With ωB97M-V//ωB97X-D3(BJ), we obtain for the reactant complex of the gas-phase abstraction Al(CH3CH(CH3)O)(CH3)2 + OH → Al(CH3CH(CH3)O)(CH2)(CH3) + H2O (in the doublet electronic state) (remark: not checked against measurements) an enthalpy change from the free reactants at 298 K of -212.6 kJ mol⁻¹.
Calculations on a complex of a substitutional F impurity at the O site and a H interstitial defect in ferroelectric orthorhombic HfO2 (energetically preferred configuration in each charge state) with HSE06 (remark: the pair may not be bound; not checked against measurements) yield a lowest eigenvalue of the elastic dipole tensor in charge state +2, with the Fermi level at the VBM (positive for lattice expansion) of -1.3 eV, an elastic dipole P_mid (intermediate eigenvalue, positive for outward expansion of the crystal), charge +2, EF = VBM of 6.0 eV and an elastic dipole tensor, max. principal value (q = +2, EF at VBM, > 0 for expansion) of 7.7 eV.